First-principles data

HfTiO4 (space group Pnc2)
functional: HSE06 hybrid DFT
unit-cell parameter a: 5.018 Å
unit-cell parameter b: 4.759 Å
cell length c: 5.646 Å

CuSnBiSe3 (space group P2_1/m), neutral tin vacancy, 24-atom cell
functional: r2SCAN meta-GGA
remark: doubtful
total spin moment per cell: 0.336 μB
largest on-site spin moment: 0.054 μB

FeCo3 (space group I4/mmm), (100)-oriented surface, 8.7 Å film
functional: r2SCAN meta-GGA
specific surface energy: 2.51 J m⁻²

Sc7GaN8 (space group C2/m), neutral gallium on the scandium site (site 2 of 4), 32-atom cell, from the pure elements
functional: HSE06 hybrid DFT
remark: doubtful: it includes the strain energy of another functional's geometry
E_f: 4.34 eV

Hf2Nb2TaTi3C8 (space group P1)
functional: MACE-MPA-0 (machine-learned potential)
polycrystalline transverse sound velocity: 4.743 km s⁻¹
Debye temperature (elastic): 697.8 K

C15 GdNi2, calcium replacing gadolinium, 25% Ca
functional: PBEsol+DMFT
maximum dynamically screened moment of a d shell in the paramagnetic state: 0.070 μB
maximum instantaneous local moment of a d shell: 1.013 μB

NaAgMnTe2 (space group P3m1), bismuth replacing tellurium (next to 1 Ag and 3 Mn), 1 in 12
functional: TASK
remark: not the ground state
computed maximum bandgap in the neighbourhood of the Fermi energy: 1.497 eV
computed gap between the highest occupied and lowest unoccupied levels: 0.000 eV

Ca6YSe8 (space group Fm-3m)
functional: DFT-LDA
near-Fermi-level density of states (DOS, window half-width ≈ 0.4 eV): 0.392 states/eV per atom